With rev-vdW-DF2//r2SCAN+rVV10, we obtain for the reaction CHO2* + H2O → HCOOH + OH* at a full inhibitor layer of HCOOH (bound by HCOOH + OH* → CHO2* + H2O; 6.7 per nm²) on amorphous HfO<sub>2</sub> surface bearing 6.7 OH groups per nm² (cell footprint 1.19 nm²) (remark: r2SCAN+rVV10 missed its lab check on layers' densities and losses; one patch of a glass that a learned potential made) a ΔE<sub>rxn</sub> (separated reactants → adsorbed products) of -0.24 eV, a reaction energy including product desorption, relative to the separated reactants of 0.41 eV and an E<sub>des</sub> of the gaseous product of 0.64 eV.